Calculated properties

Q: What does PBEsol on rescaled r2SCAN geometries give for the Ru-N pair (Ru on Cu's site and interstitial N) in copper (Cu) [Fm-3m] (cell with 108 lattice sites, defect–defect distance 4.08 Å, 1 bridging host atom, N 6-fold coordinated to Cu) (remark: not checked against measurements; may not be converged with the k-mesh)?
A: The E_b (positive if bound) is 0.012 eV.